Within PBEsol on r2SCAN geometries, substitutional La on the Ti site in amorphous TiN (mean over sites) (remark: not checked against measurements; a learned potential made the glass) is found to have an E_sub (vs. bulk La and bulk Ti) of 1.81 eV. Hf in place of one Pt atom 1.0 Å below the Si-terminated PtSi(011) surface (axes b < a < c) was studied in BEEF-vdW on rescaled rev-vdW-DF2 geometries (remark: the same calculation in rev-vdW-DF2 missed its lab check on pure metals), where its formation energy of substitutional Hf on the Pt site (referenced to the elemental solids) equals 0.82 eV and its segregation energy ΔE_seg referenced to a like site 4.0 Å beneath the surface (negative values favour this site) equals 0.13 eV. Within RPBE on rescaled rev-vdW-DF2 geometries, Sn_Ir in IrAl(110) (Al/Ir-terminated, site depth 4.4 Å) (remark: the same calculation in rev-vdW-DF2 missed its lab check on pure metals) is found to have an E_sub (Sn replacing Ir, solid α-Sn and solid Ir references) of 4.00 eV. substitutional Ti at the Mo site 2.4 Å below the Si-terminated Mo3Si(110) surface was studied in r2SCAN+rVV10 on rescaled rev-vdW-DF2 geometries (remark: the same calculation in rev-vdW-DF2 missed its lab check on pure metals), where its formation energy of substitutional Ti on the Mo site (referenced to the elemental solids) equals -0.69 eV and its segregation energy ΔE_seg referenced to a like site 4.1 Å beneath the surface (negative values favour this site) equals 0.18 eV. a single F-for-Mo substitution 5.0 Å under the terminating Si plane of tetragonal MoSi2(112) (F relaxes off the site) was studied in BEEF-vdW on rescaled rev-vdW-DF2 geometries (remark: the same calculation in rev-vdW-DF2 missed its lab check on pure metals), where its F_Mo defect formation energy with chemical potentials fixed by gas-phase HF minus ½ H2 for F and the elemental solid for Mo equals 4.56 eV. F_Si in CoSi2(110) (Co/Si-terminated, site depth 3.8 Å) was studied in BEEF-vdW on rescaled rev-vdW-DF2 geometries (remark: the same calculation in rev-vdW-DF2 missed its lab check on pure metals), where its F_Si defect formation energy with chemical potentials fixed by gas-phase HF minus ½ H2 for F and the elemental solid for Si equals 2.80 eV. B_Si in NiSi(010) (Ni/Si-terminated, site depth 1.6 Å) (axes b < a < c) was studied in BEEF-vdW on rescaled rev-vdW-DF2 geometries (remark: the same calculation in rev-vdW-DF2 missed its lab check on pure metals), where its B-on-Si defect formation energy E_f (chemical potentials: gas-phase BH3 − 3/2 H2 for B, elemental solid for Si) equals 0.15 eV and its segregation energy ΔE_seg referenced to a like site 5.0 Å beneath the surface (negative values favour this site) equals -0.16 eV. Ni in place of one Co atom in the top plane of the ferromagnetic Co(0001) surface was studied in RPBE on rescaled rev-vdW-DF2 geometries (remark: the same calculation in rev-vdW-DF2 missed its lab check on pure metals), where its substitution energy (Ni taken from ferromagnetic solid Ni, Co returned to ferromagnetic solid Co) equals -0.12 eV and its segregation energy ΔE_seg referenced to a like site 4.0 Å beneath the surface (negative values favour this site) equals -0.09 eV. Within r2SCAN+rVV10 on rescaled rev-vdW-DF2 geometries, Ti_Ru in the outermost atomic layer of Ru(0001) (remark: the same calculation in rev-vdW-DF2 missed its lab check on pure metals) is found to have a formation energy of substitutional Ti on the Ru site (referenced to the elemental solids) of -1.55 eV and a segregation energy ΔE_seg referenced to a like site 4.2 Å beneath the surface (negative values favour this site) of -0.51 eV. Ag_Si in CoSi(100) (Co/Si-terminated, site depth 0.6 Å) (Ag relaxes off the site) was studied in RPBE on rescaled rev-vdW-DF2 geometries (remark: the same calculation in rev-vdW-DF2 missed its lab check on pure metals; the clean slab may be magnetic), where its formation energy of substitutional Ag on the Si site (referenced to the elemental solids) equals 1.90 eV. a single Ni-for-W substitution 3.1 Å under the terminating Si plane of tetragonal WSi2(112) was studied in RPBE on rescaled rev-vdW-DF2 geometries (remark: the same calculation in rev-vdW-DF2 missed its lab check on pure metals), where its substitutional defect formation energy E_f (μ_Ni from ferromagnetic bulk Ni, μ_W from bulk W) equals 0.77 eV and its segregation energy ΔE_seg referenced to a like site 5.1 Å beneath the surface (negative values favour this site) equals -0.53 eV. the Ga_Ru defect 2.2 Å beneath the CsCl-type RuSi(110) surface with mixed Ru/Si termination was studied in RPBE on rescaled rev-vdW-DF2 geometries (remark: the same calculation in rev-vdW-DF2 missed its lab check on pure metals), where its Ga-on-Ru defect formation energy E_f (chemical potentials: gas-phase GaH3 − 3/2 H2 for Ga, elemental solid for Ru) equals 1.24 eV and its segregation energy ΔE_seg referenced to a like site 4.2 Å beneath the surface (negative values favour this site) equals -0.79 eV.